Relaxed structures from a DFT study of these cases:
- a Si dangling bond (backed by three Si, a centre of the Pb family) with added OH near the interface of Si2N2O on Si(001)
- a Si dangling bond (backed by three Si, a centre of the Pb family) near the interface of Si2N2O on Si(001)

They can include metastable forms and reference structures, such as a clean host or a free molecule. Learned potentials proposed many of the starting structures, and made any amorphous part.

A periodic cell (H8N50O26Si161), relaxed in r2SCAN:
245
Lattice="11.5491 0 0 0 11.5491 0 -0.0578 0.2343 28.0609" pbc="T T T"
O 7.358 7.488 0.109
N 11.325 0.234 0.165
N 3.5 3.333 0.361
Si 9.492 3.911 0.719
Si 6.538 11.484 0.666
Si 1.38 0.335 0.89
Si 5.1 3.7 0.921
Si 5.892 7.634 0.868
Si 1.364 7.769 0.912
Si 9.699 0.098 0.979
Si 10.477 7.807 0.994
Si 2.073 4.022 1.141
Si 1.896 9.809 2.04
Si 5.814 1.808 2.101
Si 9.621 5.869 2.08
Si 5.96 9.647 2.098
Si 9.524 2.06 2.248
Si 5.585 5.71 2.185
Si 9.755 9.675 2.249
Si 1.67 2.085 2.411
Si 1.921 5.979 2.366
Si 7.643 5.81 3.446
Si 3.896 9.755 3.378
Si 3.806 1.912 3.481
Si 7.623 1.984 3.588
Si 11.472 5.771 3.598
Si 7.784 9.615 3.568
Si 0.09 9.745 3.616
Si 11.357 2.037 3.74
Si 3.826 5.924 3.69
Si 3.826 0.042 4.884
Si 3.831 3.875 4.866
Si 7.668 3.931 4.895
Si 7.679 7.7 4.912
Si 11.531 7.761 4.916
Si 3.864 7.892 4.914
Si 7.695 11.577 4.91
Si 11.509 0.071 5.012
Si 11.472 3.941 5.046
Si 5.74 3.929 6.248
Si 1.923 0.065 6.295
Si 5.754 0.054 6.256
Si 1.925 3.886 6.267
Si 9.538 3.928 6.335
Si 9.601 7.743 6.297
Si 1.922 7.778 6.271
Si 5.766 7.796 6.3
Si 9.575 11.589 6.334
Si 5.757 2.002 7.61
Si 1.936 5.816 7.608
Si 5.731 5.833 7.636
Si 1.918 1.989 7.651
Si 9.577 1.988 7.666
Si 9.583 5.832 7.688
Si 1.895 9.691 7.656
Si 5.758 9.717 7.665
Si 9.573 9.669 7.684
Si 3.842 2.011 8.994
Si 7.653 1.997 9.014
Si 11.526 1.991 8.996
Si 0.008 5.79 8.98
Si 3.818 5.803 9.012
Si 7.646 5.824 9.027
Si 3.825 9.704 9.022
Si 11.526 9.682 9.02
Si 7.655 9.713 9.055
Si 0.002 7.711 10.319
Si 3.82 7.738 10.329
Si 3.83 0.115 10.369
Si 7.656 0.11 10.409
Si -0.009 3.889 10.399
Si 3.814 3.891 10.418
Si 7.658 3.892 10.414
Si 7.64 7.754 10.357
Si 11.526 11.633 10.365
Si 9.611 7.715 11.633
Si 1.905 0.152 11.728
Si 1.913 7.747 11.693
Si 5.715 7.705 11.704
Si 9.609 11.644 11.73
Si 5.723 0.114 11.774
Si 1.889 3.886 11.818
Si 5.731 3.864 11.793
Si 9.609 3.881 11.765
Si 9.619 9.64 12.944
Si 1.901 9.728 12.956
Si 5.684 9.656 12.977
Si 5.747 5.796 13.116
Si 9.568 5.848 13.059
Si 1.921 5.861 13.115
Si 9.648 1.97 13.184
Si 1.885 1.986 13.269
Si 5.72 1.994 13.26
Si 7.655 9.506 14.188
Si 3.769 9.695 14.34
Si -0.007 9.805 14.279
Si 11.488 5.991 14.384
Si 7.73 1.913 14.54
Si 7.677 5.748 14.477
Si 3.851 5.801 14.507
Si 3.787 1.981 14.712
Si 11.508 2.024 14.7
Si 7.655 11.323 15.575
Si 7.58 7.722 15.729
Si 3.774 7.803 15.721
Si -0.028 7.981 15.676
Si 0.004 4.196 15.85
Si 7.82 3.862 15.925
Si 3.801 11.44 15.913
Si 11.431 11.462 15.947
Si 3.808 4.007 16.079
Si 9.542 8.137 16.908
Si 5.851 10.7 16.908
Si 1.855 7.869 17.085
Si 5.641 8.187 17.069
Si 5.885 3.682 17.233
Si 9.347 11.025 17.153
Si 1.814 4.651 17.329
Si 1.832 11.109 17.26
Si 9.756 4.355 17.372
H 10.782 2.468 17.881
O 9.233 0.885 17.984
N 1.692 6.307 18.033
N 1.91 9.448 17.981
N 9.1 9.509 18.044
N 6.072 2.217 18.271
O 10.229 3.071 18.396
O 5.308 7.292 18.445
O 1.537 3.511 18.495
Si 9.764 6.527 18.509
N 1.94 0.673 18.602
N 6.279 4.713 18.623
Si 6.182 0.521 18.734
N 8.258 7.113 19.126
Si 8.9 1.566 19.422
Si 1.744 2.214 19.437
Si 5.484 5.995 19.43
Si 6.618 3.29 19.521
Si 8.301 8.815 19.487
N 11.024 7.047 19.65
N 4.875 11.223 19.6
Si 3.331 0.348 19.71
Si 1.12 6.561 19.688
Si 1.661 9.459 19.686
N 7.524 0.559 19.861
O 6.831 9.399 19.924
N 3.381 2.053 19.982
N 8.212 3.082 19.986
N 4.09 5.153 20.002
H 7.912 6.639 19.955
O 0.081 9.657 20.026
N 2.112 7.916 20.342
O 10.118 1.191 20.433
N 2.527 10.635 20.601
Si 4.107 3.427 20.674
Si 10.851 8.406 20.726
Si 5.53 10.026 20.749
N 1.329 5.323 20.795
O 6.256 6.482 20.84
N 0.815 2.494 20.943
O 5.696 3.153 20.865
N 9.23 8.781 20.949
Si 2.989 5.485 21.255
N 4.734 8.608 21.437
Si 7.523 0.369 21.563
Si 10.842 2.082 21.58
Si 8.433 3.294 21.696
O 10.05 3.515 21.783
Si 1.332 3.91 21.793
Si 3.082 8.142 21.812
N 3.048 3.89 21.887
N 6.055 11.158 21.973
Si 5.908 7.466 22.116
H 7.701 4.457 22.176
O -0.015 8.204 22.189
Si 2.431 10.789 22.276
N 8.73 10.993 22.324
N 8.049 1.79 22.49
N 3.054 6.595 22.527
Si 8.687 9.312 22.481
O 3.63 0.189 22.702
N 7.167 8.498 22.747
O 1.084 11.433 22.838
N 2.596 9.272 22.99
Si 5.151 0.337 23.204
N 10.757 1.434 23.206
Si 9.142 0.729 23.403
N 5.177 2.047 23.385
H 6.052 2.554 23.408
N 0.803 4.267 23.446
N 5.38 6.403 23.476
H 6.774 8.857 23.619
Si 11.1 8.085 23.749
Si 0.813 1.095 23.883
O 7.944 6.086 23.873
N 10.532 6.508 23.941
N 9.736 9.137 23.914
N 2.205 2.129 23.959
Si 3.774 5.984 24
Si 3.879 2.613 24.3
N 3.497 4.322 24.446
Si 11.314 5.11 24.431
Si 6.525 5.98 24.621
Si 2.196 9.372 24.646
Si 1.892 3.68 24.67
Si 9.208 5.956 24.828
N 0.881 8.229 24.849
N 5.406 11.36 24.803
N 8.521 11.574 24.898
N 9.867 4.363 25.018
H 1.786 10.71 24.952
H 5.215 10.413 25.105
O 6.552 4.475 25.226
Si 9.206 10.043 25.279
O 0.562 0.725 25.447
N 3.206 6.792 25.418
O 3.458 9.306 25.741
O 6.431 7.116 25.791
N 0.662 5.547 25.884
Si 1.508 6.994 25.881
N 4.125 2.077 25.969
Si 5.414 0.972 26.064
N 6.858 1.957 26.142
O 8.077 9.199 26.109
O 8.917 6.693 26.249
N 9.788 1.746 26.322
N 1.63 3.248 26.337
O 10.412 10.497 26.282
Si 8.254 0.984 26.363
Si 9.756 3.44 26.445
Si 10.975 0.486 26.539
Si 6.871 3.624 26.597
Si 7.701 7.714 26.611
Si 3.55 7.954 26.655
Si 2.939 2.436 27.144
Si 0.792 4.427 27.26
N 8.364 3.886 27.366
N 1.987 7.684 27.397
O 5.446 11.65 27.451
O 5.775 4.237 27.576
H 10.022 8.187 27.642
N 10.784 3.985 27.697
O 4.714 8.031 27.738
O 2.404 1.015 27.786
N 8.139 0.287 27.999

A periodic cell (H8N50O26Si161), relaxed in r2SCAN:
245
Lattice="11.5491 0 0 0 11.5491 0 -0.0578 0.2343 28.0609" pbc="T T T"
O 7.35 7.475 0.106
N 11.321 0.23 0.169
N 3.495 3.33 0.36
Si 9.487 3.909 0.72
Si 6.532 11.482 0.674
Si 1.376 0.331 0.893
Si 5.095 3.697 0.922
Si 5.885 7.629 0.867
Si 1.36 7.766 0.91
Si 9.695 0.096 0.985
Si 10.474 7.805 0.993
Si 2.069 4.02 1.141
Si 1.895 9.806 2.039
Si 5.811 1.808 2.105
Si 9.619 5.868 2.08
Si 5.958 9.642 2.1
Si 5.581 5.707 2.186
Si 9.522 2.06 2.25
Si 9.754 9.672 2.252
Si 1.668 2.083 2.412
Si 1.919 5.978 2.366
Si 7.641 5.812 3.446
Si 3.895 9.755 3.379
Si 3.805 1.914 3.485
Si 7.621 1.987 3.591
Si 11.47 5.773 3.598
Si 7.783 9.616 3.57
Si 0.09 9.746 3.617
Si 11.357 2.039 3.742
Si 3.823 5.926 3.691
Si 3.827 0.043 4.886
Si 3.832 3.878 4.869
Si 7.669 3.935 4.896
Si 7.681 7.701 4.913
Si 11.532 7.763 4.917
Si 3.865 7.894 4.915
Si 7.697 11.579 4.911
Si 11.511 0.073 5.013
Si 11.474 3.945 5.048
Si 5.742 3.935 6.249
Si 1.926 0.069 6.298
Si 5.756 0.059 6.257
Si 1.927 3.892 6.27
Si 9.54 3.934 6.336
Si 9.603 7.747 6.297
Si 1.923 7.783 6.273
Si 5.768 7.8 6.3
Si 9.577 11.593 6.335
Si 5.762 2.008 7.61
Si 1.94 5.824 7.611
Si 5.736 5.839 7.638
Si 1.923 1.995 7.652
Si 9.581 1.994 7.666
Si 9.587 5.837 7.69
Si 1.9 9.695 7.659
Si 5.764 9.721 7.665
Si 9.577 9.673 7.684
Si -0.019 1.999 8.997
Si 3.849 2.022 8.994
Si 7.658 2.005 9.014
Si 0.012 5.798 8.982
Si 3.823 5.814 9.014
Si 7.651 5.831 9.028
Si -0.019 9.688 9.022
Si 3.833 9.71 9.024
Si 7.661 9.718 9.055
Si 0.007 7.718 10.323
Si 3.83 7.747 10.336
Si -0.016 0.092 10.364
Si 3.84 0.125 10.365
Si 7.663 0.117 10.407
Si -0.002 3.897 10.399
Si 3.822 3.904 10.42
Si 7.666 3.9 10.415
Si 7.65 7.761 10.36
Si 9.618 7.722 11.641
Si 9.616 0.104 11.729
Si 1.916 0.163 11.721
Si 5.729 7.716 11.711
Si 1.919 7.757 11.695
Si 5.731 0.127 11.772
Si 1.897 3.898 11.817
Si 5.74 3.88 11.795
Si 9.616 3.89 11.767
Si 9.627 9.652 12.946
Si 1.907 9.743 12.953
Si 5.693 9.672 12.978
Si 5.771 5.808 13.127
Si 1.929 5.872 13.117
Si 9.582 5.853 13.069
Si 9.659 1.98 13.182
Si 1.896 1.995 13.261
Si 5.728 2.009 13.257
Si 7.663 9.53 14.192
Si 3.776 9.702 14.336
Si 0.002 9.829 14.279
Si 11.5 5.992 14.398
Si 7.739 1.936 14.536
Si 3.866 5.809 14.502
Si 7.7 5.754 14.501
Si -0.025 2.033 14.69
Si 3.796 1.99 14.707
Si 7.655 11.353 15.576
Si 7.594 7.747 15.732
Si 3.78 7.809 15.717
Si -0.018 8.003 15.667
Si 0.036 4.18 15.85
Si 3.801 11.446 15.909
Si 11.437 11.494 15.945
Si 7.856 3.859 15.953
Si 3.83 4.016 16.072
Si 9.551 8.24 16.893
Si 5.849 10.697 16.897
Si 1.858 7.876 17.08
Si 5.648 8.181 17.066
Si 5.902 3.671 17.231
Si 9.351 11.118 17.155
Si 1.841 4.657 17.325
Si 1.83 11.112 17.255
Si 9.817 4.411 17.371
O 9.234 1.006 17.97
N 1.697 6.314 18.027
N 1.908 9.453 17.981
N 9.097 9.596 18.051
N 6.061 2.199 18.278
Si 9.768 6.606 18.446
O 5.31 7.274 18.436
O 1.618 3.534 18.507
N 1.94 0.668 18.599
O 10.36 3.363 18.571
N 6.29 4.698 18.632
Si 6.16 0.499 18.73
N 8.255 7.163 19.08
Si 1.737 2.211 19.417
H 10.244 3.76 19.444
Si 5.486 5.983 19.429
Si 8.858 1.493 19.459
Si 6.606 3.27 19.523
Si 8.296 8.855 19.476
N 11.018 7.055 19.635
N 4.859 11.208 19.6
Si 3.319 0.342 19.714
Si 1.113 6.562 19.677
Si 1.655 9.458 19.684
N 7.506 0.494 19.87
H 7.909 6.675 19.901
O 6.814 9.39 19.932
N 3.369 2.038 19.998
N 8.196 3.024 19.998
N 4.091 5.145 20.006
O 0.076 9.661 20.029
N 2.104 7.913 20.34
O 10.103 1.153 20.444
N 2.518 10.63 20.606
Si 4.096 3.415 20.676
Si 10.843 8.407 20.72
Si 5.51 10.012 20.748
N 1.315 5.321 20.787
O 6.266 6.476 20.832
N 0.795 2.493 20.926
O 5.688 3.139 20.87
N 9.223 8.788 20.943
Si 2.978 5.478 21.249
N 4.723 8.592 21.436
Si 7.498 0.338 21.582
Si 10.84 2.047 21.582
Si 8.411 3.259 21.705
O 10.037 3.488 21.742
Si 1.319 3.904 21.784
Si 3.071 8.132 21.811
N 3.033 3.884 21.882
N 6.028 11.14 21.984
Si 5.904 7.452 22.11
H 7.697 4.438 22.174
O -0.029 8.194 22.186
Si 2.416 10.78 22.28
N 8.713 10.977 22.338
N 8.03 1.767 22.503
N 3.04 6.585 22.524
Si 8.68 9.294 22.483
N 7.161 8.48 22.747
O 3.609 11.726 22.725
O 1.066 11.427 22.838
N 2.582 9.261 22.989
Si 5.132 0.324 23.217
N 10.744 1.426 23.212
Si 9.129 0.712 23.414
N 5.162 2.036 23.386
H 6.04 2.536 23.423
N 0.789 4.255 23.438
N 5.372 6.388 23.468
H 6.775 8.827 23.627
Si 11.093 8.073 23.747
Si 0.805 1.086 23.89
O 7.935 6.069 23.868
N 10.522 6.498 23.937
N 9.728 9.125 23.917
N 2.192 2.122 23.96
Si 3.765 5.974 23.995
Si 3.866 2.605 24.303
N 3.485 4.314 24.442
Si 11.306 5.101 24.427
Si 6.515 5.968 24.616
Si 2.187 9.362 24.644
Si 1.879 3.675 24.668
Si 9.199 5.944 24.825
N 0.872 8.217 24.847
N 5.402 11.352 24.814
N 8.514 11.562 24.909
N 9.859 4.351 25.015
H 1.772 10.698 24.951
H 5.216 10.405 25.117
O 6.542 4.465 25.225
Si 9.2 10.031 25.285
N 3.202 6.785 25.414
O 0.554 0.716 25.451
O 3.448 9.299 25.738
O 6.424 7.108 25.783
N 0.66 5.534 25.876
Si 1.504 6.984 25.878
N 4.118 2.072 25.971
Si 5.407 0.967 26.07
N 6.852 1.95 26.145
O 8.07 9.188 26.112
O 8.909 6.683 26.245
N 9.782 1.738 26.324
N 1.623 3.24 26.337
O 10.407 10.488 26.287
Si 8.247 0.978 26.37
Si 9.75 3.433 26.446
Si 10.968 0.477 26.545
Si 6.865 3.619 26.599
Si 7.692 7.702 26.608
Si 3.544 7.947 26.653
Si 2.933 2.432 27.145
Si 0.787 4.42 27.259
N 8.358 3.881 27.367
N 1.982 7.673 27.394
O 5.439 11.649 27.46
O 5.771 4.234 27.577
H 10.016 8.182 27.641
N 10.778 3.982 27.695
O 4.708 8.028 27.735
O 2.399 1.011 27.788
N 8.134 0.284 28.006

A periodic cell (H8N50O26Si161), relaxed in HSE06:
245
Lattice="11.5491 0 0 0 11.5491 0 -0.0578 0.2343 28.0609" pbc="T T T"
O 7.339 7.486 0.096
N 11.326 0.227 0.164
N 3.504 3.323 0.368
Si 9.504 3.91 0.727
Si 6.544 11.497 0.675
Si 1.378 0.329 0.891
Si 5.098 3.692 0.939
Si 5.879 7.634 0.86
Si 1.36 7.759 0.908
Si 9.704 0.101 0.979
Si 10.475 7.804 1.011
Si 2.08 4.015 1.142
Si 1.892 9.803 2.039
Si 5.82 1.808 2.123
Si 9.624 5.865 2.092
Si 5.96 9.649 2.094
Si 5.582 5.713 2.189
Si 9.533 2.06 2.253
Si 9.758 9.68 2.256
Si 1.674 2.08 2.412
Si 1.922 5.976 2.366
Si 7.642 5.814 3.45
Si 3.896 9.759 3.375
Si 3.808 1.913 3.488
Si 7.633 1.991 3.598
Si 11.477 5.773 3.602
Si 7.784 9.619 3.568
Si 0.093 9.747 3.618
Si 11.364 2.041 3.746
Si 3.825 5.93 3.693
Si 3.829 0.043 4.888
Si 3.835 3.88 4.867
Si 7.675 3.94 4.9
Si 7.684 7.705 4.912
Si 11.535 7.764 4.917
Si 3.867 7.9 4.914
Si 7.701 11.58 4.912
Si 11.516 0.074 5.015
Si 11.48 3.946 5.052
Si 5.745 3.938 6.249
Si 1.929 0.071 6.299
Si 5.76 0.061 6.256
Si 1.933 3.894 6.271
Si 9.545 3.938 6.339
Si 9.606 7.75 6.296
Si 1.926 7.787 6.272
Si 5.77 7.803 6.298
Si 9.582 11.595 6.335
Si 5.765 2.011 7.609
Si 1.943 5.827 7.61
Si 5.738 5.843 7.636
Si 1.927 1.998 7.653
Si 9.585 1.996 7.665
Si 9.59 5.842 7.69
Si 1.903 9.698 7.659
Si 5.767 9.724 7.664
Si 9.581 9.676 7.684
Si -0.016 2.002 8.995
Si 3.852 2.026 8.993
Si 7.661 2.008 9.013
Si 0.015 5.801 8.98
Si 3.826 5.818 9.012
Si 7.653 5.835 9.027
Si -0.016 9.691 9.021
Si 3.835 9.714 9.021
Si 7.663 9.722 9.053
Si 0.01 7.722 10.321
Si 3.832 7.753 10.332
Si -0.013 0.096 10.362
Si 3.843 0.129 10.362
Si 7.665 0.12 10.405
Si 0 3.901 10.397
Si 3.823 3.908 10.417
Si 7.667 3.904 10.413
Si 7.652 7.766 10.358
Si 9.621 7.726 11.637
Si 9.619 0.108 11.726
Si 1.919 0.167 11.717
Si 5.73 7.723 11.707
Si 1.923 7.761 11.692
Si 5.732 0.133 11.768
Si 1.899 3.901 11.815
Si 5.741 3.885 11.792
Si 9.618 3.894 11.764
Si 1.911 9.747 12.949
Si 9.631 9.656 12.944
Si 5.694 9.678 12.976
Si 5.769 5.817 13.119
Si 1.931 5.877 13.113
Si 9.583 5.858 13.064
Si 9.661 1.983 13.178
Si 1.898 1.996 13.257
Si 5.728 2.013 13.253
Si 7.665 9.539 14.187
Si 3.777 9.704 14.335
Si 0.006 9.835 14.275
Si 11.502 6 14.392
Si 7.739 1.944 14.529
Si 3.867 5.812 14.498
Si 7.697 5.766 14.489
Si -0.023 2.035 14.685
Si 3.797 1.989 14.704
Si 7.654 11.361 15.572
Si 3.779 7.811 15.716
Si 7.595 7.758 15.723
Si -0.017 8.011 15.664
Si 0.041 4.185 15.838
Si 7.852 3.874 15.936
Si 3.8 11.444 15.908
Si 11.439 11.496 15.944
Si 3.831 4.016 16.065
Si 9.548 8.259 16.887
Si 5.851 10.693 16.893
Si 1.857 7.875 17.082
Si 5.652 8.178 17.059
Si 5.907 3.667 17.229
Si 9.351 11.124 17.15
Si 9.812 4.441 17.339
Si 1.841 4.654 17.322
Si 1.833 11.108 17.262
O 9.235 0.999 17.98
N 1.697 6.312 18.022
N 1.909 9.45 17.983
N 9.097 9.607 18.043
N 6.069 2.195 18.272
Si 9.773 6.627 18.431
O 5.322 7.258 18.419
O 1.621 3.518 18.489
N 1.947 0.661 18.607
O 10.334 3.42 18.555
N 6.295 4.688 18.631
Si 6.159 0.496 18.729
N 8.262 7.177 19.069
Si 1.742 2.211 19.419
H 10.033 3.747 19.41
Si 5.491 5.976 19.422
Si 8.851 1.476 19.467
Si 6.61 3.26 19.521
Si 8.302 8.866 19.468
N 11.023 7.058 19.623
N 4.862 11.209 19.599
Si 3.321 0.339 19.716
Si 1.116 6.56 19.673
Si 1.663 9.454 19.687
N 7.497 0.493 19.876
H 7.906 6.688 19.882
O 6.821 9.399 19.929
N 3.37 2.036 19.999
N 8.202 3.015 19.997
N 4.098 5.136 20.001
O 0.089 9.658 20.038
N 2.109 7.908 20.337
O 10.103 1.156 20.445
N 2.533 10.621 20.612
Si 4.101 3.415 20.67
Si 10.848 8.403 20.713
Si 5.516 10.017 20.749
N 1.326 5.32 20.782
O 6.265 6.476 20.823
N 0.798 2.495 20.924
O 5.69 3.131 20.863
N 9.231 8.797 20.932
Si 2.984 5.479 21.24
N 4.73 8.595 21.433
Si 7.496 0.336 21.587
Si 10.842 2.051 21.578
Si 8.411 3.247 21.707
O 10.031 3.482 21.748
Si 1.327 3.903 21.782
Si 3.078 8.134 21.802
N 3.039 3.887 21.878
N 6.026 11.141 21.99
Si 5.905 7.45 22.102
H 7.693 4.424 22.172
O -0.04 8.173 22.182
Si 2.422 10.776 22.285
N 8.709 10.974 22.34
N 8.032 1.758 22.504
N 3.061 6.586 22.512
Si 8.684 9.292 22.474
N 7.168 8.473 22.735
O 3.613 11.713 22.749
O 1.079 11.438 22.833
N 2.578 9.252 22.984
Si 5.135 0.324 23.228
N 10.748 1.422 23.204
Si 9.137 0.709 23.409
N 5.16 2.034 23.393
H 6.034 2.537 23.419
N 0.789 4.256 23.433
N 5.38 6.39 23.466
H 6.784 8.816 23.615
Si 11.088 8.066 23.743
Si 0.81 1.092 23.884
O 7.941 6.057 23.872
N 9.731 9.126 23.91
N 2.19 2.135 23.96
Si 3.772 5.977 23.987
N 10.52 6.495 23.953
Si 3.861 2.608 24.303
N 3.485 4.32 24.439
Si 11.307 5.096 24.426
Si 6.522 5.979 24.619
Si 2.178 9.349 24.639
Si 1.88 3.69 24.673
Si 9.198 5.939 24.836
N 0.868 8.203 24.841
N 5.415 11.359 24.824
H 1.743 10.681 24.935
N 8.529 11.571 24.909
N 9.866 4.353 25.027
H 5.203 10.422 25.135
O 6.547 4.49 25.256
Si 9.21 10.037 25.277
O 0.557 0.714 25.442
N 3.203 6.795 25.402
O 3.433 9.303 25.74
O 6.431 7.136 25.767
N 0.687 5.512 25.861
Si 1.509 6.976 25.868
N 4.123 2.079 25.97
Si 5.42 0.986 26.069
N 6.867 1.963 26.143
O 8.089 9.193 26.11
O 8.901 6.682 26.249
N 9.793 1.741 26.328
N 1.634 3.235 26.339
O 10.415 10.491 26.279
Si 8.258 0.985 26.371
Si 10.974 0.478 26.539
Si 9.761 3.434 26.455
Si 6.88 3.626 26.612
Si 7.695 7.714 26.603
Si 3.535 7.949 26.649
Si 2.94 2.43 27.149
Si 0.801 4.412 27.257
N 8.375 3.88 27.379
N 1.976 7.663 27.388
O 5.451 11.679 27.464
O 5.793 4.219 27.606
N 10.79 3.987 27.699
O 4.697 8.022 27.733
H 10.009 8.171 27.661
O 2.403 1.012 27.793
N 8.142 0.294 28.006
